At the LC-ωPBE-D3(BJ)/SMD//B3LYP-D4 level, the aqueous cleavage of the Ge-Ge bond of Ge(OH)2F-GeH3 (a cluster model of germanium) by OH⁻ (3 further explicit waters, etchant at 1 mol/L, associative path) (remark: this method missed its lab check) shows an INT3 free energy at 25 °C referenced to infinitely separated reactants (after bond scission, with a new group on the reaction center) of 76.1 kJ mol⁻¹, a free energy of the H-transfer transition state TS4 relative to the isolated reactants at 25 °C of 71.3 kJ mol⁻¹ and a Gibbs free energy of the product complex relative to the separated reactants at 25 °C of -31.6 kJ mol⁻¹.
At the r²SCAN ΔSCF on r²SCAN+rVV10 geometries level, a C atom (in a molecule with no bond to the surface; bonded to H, 2 C and Co; one of 5 alike) of intact adsorbed CoCp(CO)2 on non-crystalline InGaZnO4 carrying 6.9 OH per nm² of surface (coverage 0.86 × 10¹⁴ cm⁻²) (remark: its lab check passed, but had no case like this; one small patch, and a learned potential made the glass; the surface is metastable, as it has a lower form) shows a BE(C 1s) relative to E_vac of the surface prior to adsorption (single-line experimental calibration) of 290.31 eV.
At the r²SCAN+rVV10 level, one Ar atom in non-crystalline ZrSiO4 (at one cell's bottleneck, in a ring of 3 Zr, 3 Si and 6 O atoms, centred 0.77 Å from the nearest atom of the undisturbed glass, closest contact Ar to O 2.54 Å) (remark: not checked against measurements; a learned potential made the glass; bonds of the glass change) shows a permeation activation energy EP (maximum along the most favorable pathway through the glass, measured from the free gas) of 3.90 eV, an Ea for diffusion (highest transition state on the easiest route through the glass vs. the most stable site) of 3.44 eV and a zero-point energy correction to the permeation barrier of 0.03 eV.
According to harmonic transition-state theory on optB88-vdW//rev-vdW-DF2, the surface reaction Pt(CH2CHCH2)2(ads) + H(ads) → Pt(CH2CHCH2)(ads) + CH3CHCH2(ads) on Pt(111) (remark: the same calculation in rev-vdW-DF2 missed its lab check on barriers; the saddle is only one stage's, and another may be higher; DFT didn't follow the whole path) has a log10 of the forward rate constant in s⁻¹ at 200 °C, per site at unit coverages of 2.6, a log10 of the forward rate constant in s⁻¹ at 300 °C, per site at unit coverages of 4.6, a log10 of the forward rate constant in s⁻¹ at 400 °C, per site at unit coverages of 6.0 and a log10 of the reverse rate coefficient in s⁻¹ per surface site at 300 °C, for unit coverages of the reacting species of 3.4.
According to LDA on r²SCAN+rVV10 geometries, a free-standing HfO2 slab (parent phase: polar orthorhombic Pca21, orientation: (111), cation layers: 6) (P along c, +P face capped with 1 OH⁻ and −P face with 1 H⁺, 2 Al substituting Hf plus 1 O vacancy per 45 Å² cell, dopants in the top cation layer of the +P face) (remark: the same calculation in r2SCAN+rVV10 missed its lab check; includes a lasting rearrangement of the host; the doped film is only metastable with the dopants in the middle) has a segregation energy E_seg relative to the slab centre (negative = favourable) of -0.884 eV per Al.
At the r²SCAN molecular dynamics level, the recoil ejection of SiF2 from the surface of free-OH-terminated a-SiO2, reconstructed, then dosed with HF at 5.5 nm⁻² (E_recoil = 19.89 eV applied to SiF2 as a whole along the outward surface normal, 2 Si-O surface bonds, Si 2.10 Å below the topmost atom, 1.45 nm² cell, 0 K, single trajectory, desorbing fragment = kicked atoms and any ligands dragged along, minus those lost) (remark: a learned potential made the glass) shows a drag-back force on the escaping fragment at 7.09 fs of 6.28 eV/Å, a drag-back force on the escaping fragment at 14.27 fs of 6.99 eV/Å, a drag-back force on the escaping fragment at 22.92 fs of 6.82 eV/Å, a drag-back force on the escaping fragment at 32.37 fs of 4.96 eV/Å, a drag-back force on the escaping fragment at 44.34 fs of 3.73 eV/Å and a drag-back force on the escaping fragment at 57.84 fs of 3.16 eV/Å.
According to r²SCAN+rVV10, the reaction Si-H* + Cu(hfac)(vtms) → Si-Cu(vtms)* + Hhfac (ligand exchange on a hydrogen-ended surface; vtms = vinyltrimethylsilane) on Si(100)-(2×1):H (one H per dimer atom) (A_cell = 1.18 nm²) has a length of the newly formed Cu–Si bond in the product of 2.24 Å.
At the r²SCAN+rVV10 level, sphalerite-structure Al0.75Sc0.25N:(Zn,Hf) with 8.33 at.% Zn and 8.33 at.% Hf relative to all cations (no applied stress, one SQS realization with cell contents Al28Sc12Hf4Zn4N48) shows an effective coordination number around Al of 4.0, a mean bond length around Al of 1.911 Å, an effective coordination number around Sc of 3.9, a mean bond length around Sc of 2.069 Å, an effective coordination number around Zn of 3.9 and a mean bond length around Zn of 2.043 Å.